Calculated properties

Within r²SCAN+rVV10, AcCe2Na3S6 in C2/m is found to have a 3p orbital population per S atom (occupied states) of 4.8 and an occupied S 3p band center relative to the valence band maximum of -3.06 eV.

Within r²SCAN+U, FePO4 in Pc is found to have an average net Bader charge per Fe atom of 1.98 e, an average net Bader charge per P atom of 3.91 e and an average net Bader charge per O atom of -1.47 e.

Within DFT (r2SCAN), Al6Ag6Y in Immm is found to have an average net Bader charge per Y atom of 1.68 e, an average net Bader charge per Ag atom of -0.96 e and an average net Bader charge per Al atom of 0.68 e.

Within DFT (r2SCAN), AlPt2HfLa in I-4m2 is found to have a reflectance at a wavelength of 450 nm of 42 %, a reflectance at a wavelength of 550 nm of 50 %, a reflectance at a wavelength of 633 nm of 54 % and a reflectance at a wavelength of 650 nm of 58 %.

Within DFT (r2SCAN), Ni6ZnAl8 in R-3 is found to have a reflectance at a wavelength of 450 nm of 37 %, a reflectance at a wavelength of 550 nm of 47 %, a reflectance at a wavelength of 633 nm of 47 % and a reflectance at a wavelength of 650 nm of 48 %.

Within r²SCAN+rVV10, Pb4AtBr7 in P3m1 is found to have a theoretical direct band gap of 2.38 eV, a theoretical energy gap including spin-orbit interaction of 1.00 eV and a theoretical minimum direct band gap with spin-orbit coupling of 1.00 eV.

Within DFT (r2SCAN), VCsN2 in Fd-3m is found to have a ΔE(VB1–VB2) of 0.00 eV.

AuPt4Sr2Sb3 in P-4m2 was studied in DFT (r2SCAN), where its 5d orbital population per Pt atom (occupied states) equals 9.2, its barycentre of the filled part of the Pt 5d band referenced to the Fermi energy equals -3.38 eV, its 5d orbital population per Au atom (occupied states) equals 9.8, its barycentre of the filled part of the Au 5d band referenced to the Fermi energy equals -4.29 eV, its 5s orbital population per Sb atom (occupied states) equals 1.7 and its barycentre of the filled part of the Sb 5s band referenced to the Fermi energy equals -10.15 eV.

Within DFT (r2SCAN), V2Mg2O7 in C2/m is found to have an electron effective mass at 8° from the a axis of 1.2 mₑ, an electron effective mass at 8° from c* of 8.0 mₑ and an electron effective mass along the b axis of 30 mₑ.

Within DFT (r2SCAN), MnK2RbH6 in Fm-3m is found to have an average electron effective mass of 1.50 mₑ.

Within r²SCAN+rVV10 shifted to the HSE06 gap, BiAg2RbBr6 in R3 is found to have a direct optical absorption onset E_onset at 1 μm⁻¹ of 3.50 eV, a theoretical absorption onset energy minus bandgap of 0.35 eV, a direct optical absorption onset E_onset at 10 μm⁻¹ of 3.82 eV, a direct absorption coefficient at 589 nm of 0.00 per μm and a photovoltaic efficiency limit of a 0.5 μm film from direct optical transitions of 1.6 %.

Within DFT (r2SCAN), ZnCrHf2 in P4/mmm is found to have a 5d orbital population per Hf atom (occupied states) of 3.3, a barycentre of the filled part of the Hf 5d band referenced to the Fermi energy of -2.01 eV, a 3d orbital population per Cr atom (occupied states) of 5.1, a barycentre of the filled part of the Cr 3d band referenced to the Fermi energy of -1.88 eV, a 3d orbital population per Zn atom (occupied states) of 9.9 and a barycentre of the filled part of the Zn 3d band referenced to the Fermi energy of -7.36 eV.